Computed values

formula, space group, system, theory, smallest eigenvalue of the on-site force-constant matrix of Pb [eV/Å²], intermediate principal on-site spring constant k_mid of lead [eV/Å²], maximum principal value of the onsite force-constant tensor Φ_ii of the lead atom [eV/Å²]
GaInO4Zn, R3m, "Pb_Ga defect, ordered cell, defect charge +1", r2SCAN, 24.8, 24.8, 29.4